| Crystal | Symmetry | System | Method | Result |
|---|---|---|---|---|
| Mn8CoNi3Al4 | P-43m, No. 215 | ε_[110] = +1.6%, uniaxial | r²SCAN | calculated band gap 0.00 eV |
| Mn2Ge | P6_3/mmc, No. 194 | - | PBEsol | net magnetic moment 1.36 μB per atom |
| LiZnCl3 | Cmc2_1, No. 36 | - | HSE06+D3(BJ) | calculated smallest direct gap 5.907 eV |
| molybdenum disulfide | P-6m2, No. 187 | -1.5% isotropic strain within the (0001) plane | rVV10 | calculated band gap 1.07 eV |